Simulation summary

At the RPBE level, an ultrathin sheet of In2SeS (-1.5% in-plane biaxial strain) (remark: doubtful) shows an ionization potential of 6.20 eV.
According to DFT-PBEsol, a sheet of ZnGeBr6 (on the lattice of CdGeBr6) has an ionization potential of 7.05 eV.
At the hybrid DFT (HSE06) level, an ultrathin sheet of Zr3SnS8 shows an ionization potential of 7.08 eV.
According to hybrid DFT (HSE06), an ultrathin sheet of SnGeSb4Se8 (remark: doubtful: the step to a band edge, which was taken from another method's bands, may not hold here) has an ionization potential of 5.73 eV.
At the hybrid DFT (HSE06) level, an ultrathin sheet of CdF2 shows an ionization potential of 10.33 eV.
According to DFT-PBE, an ultrathin sheet of ZnSnBr6 has an ionization potential of 7.17 eV.
According to DFT-PBE, an ultrathin sheet of WMoO6 (in-plane uniaxial ε = +2%, ⊥ shortest lattice translation, other dimensions kept constant) (remark: doubtful) has an ionization potential of 8.89 eV.
At the DFT-PBE level, a sheet of Sn2SSe (on the lattice of Pb2SSe) (remark: doubtful: the k-points may have missed a band edge, or a crossing of bands) shows an ionization potential of 4.83 eV.
At the RPBE level, a sheet of GeSb2Te4 (-1% uniaxial strain along a shortest lattice vector) shows an ionization potential of 4.61 eV.
At the DFT-PBEsol level, an ultrathin sheet of BiSbSe3 shows an ionization potential of 5.67 eV.
According to DFT-PBEsol, an ultrathin sheet of ZnGeCl6 (at the lattice parameters of CdGeCl6) has an ionization potential of 7.81 eV.
According to optB88-vdW, an ultrathin sheet of SnMgO2 (uniaxial Δa/a_0 = -3%, with a the shortest lattice vector) (remark: doubtful) has an ionization potential of 3.85 eV.
At the HSE06@PBE level, a sheet of GaSbSeTe2 (remark: doubtful) shows an ionization potential of 4.88 eV.
At the DFT-PBE level, an ultrathin sheet of WMoTe4 shows an ionization potential of 4.12 eV.
According to PBE0@PBE, an ultrathin sheet of SnGeHf2O6 (+1% in-plane biaxial strain) (remark: doubtful) has an ionization potential of 6.95 eV.
At the DFT (r2SCAN) level, a sheet of PbBr2 shows an ionization potential of 7.26 eV.
According to hybrid DFT (HSE06), an ultrathin sheet of WSSe (-1% in-plane biaxial strain) (remark: doubtful) has an ionization potential of 6.14 eV.
At the DFT-PBE level, a sheet of SnSe2 (+1.2% uniaxial strain in its plane, at right angles to a shortest lattice vector) shows an ionization potential of 6.05 eV.
According to optB88-vdW, an ultrathin sheet of Y2OSe2 (at the lattice parameters of Bi2OSe2) has an ionization potential of 5.01 eV.
According to r²SCAN+D3(BJ), an ultrathin sheet of MgCdCl4 (-0.75% in-plane biaxial strain) has an ionization potential of 8.26 eV.
At the hybrid DFT (HSE06) level, an ultrathin sheet of AgSbBr4 shows an ionization potential of 6.79 eV.
At the hybrid DFT (HSE06) level, a sheet of In2SbI (remark: doubtful) shows an ionization potential of 4.22 eV.
According to DFT-PBEsol, an ultrathin sheet of Zn2PBr (uniaxial Δa/a_0 = -0.75%, with a the shortest lattice vector) (remark: doubtful) has an ionization potential of 4.23 eV.
According to DFT-PBEsol, an ultrathin sheet of Pb2SSe (+0.75% in-plane biaxial strain) (remark: doubtful) has an ionization potential of 4.50 eV.
According to DFT (r2SCAN), an ultrathin sheet of Sb4Se5S (uniaxially strained in-plane by -0.8%, normal to a shortest lattice vector) has an ionization potential of 5.91 eV.
According to revPBE+D3(BJ), an ultrathin sheet of Sb2S3 has an ionization potential of 5.59 eV.
At the DFT (r2SCAN) level, an ultrathin sheet of InSbSeTe2 (remark: doubtful) shows an ionization potential of 5.67 eV.
At the SCAN level, an ultrathin sheet of GeBi2Te4 (uniaxial Δa/a_0 = +1%, with a the shortest lattice vector) (remark: doubtful) shows an ionization potential of 4.80 eV.
According to PBE+D3(BJ)+U, an ultrathin sheet of CdSn5O6 (at the lattice parameters of MgSn5O6) (remark: doubtful) has an ionization potential of 4.92 eV.
At the DFT (LDA) level, a sheet of VReS4 shows an ionization potential of 5.93 eV.
At the hybrid DFT (HSE06) level, a sheet of SnSSe shows an ionization potential of 6.63 eV.
According to DFT-PBE, an ultrathin sheet of Bi2SeTe2 (remark: doubtful) has an ionization potential of 5.92 eV.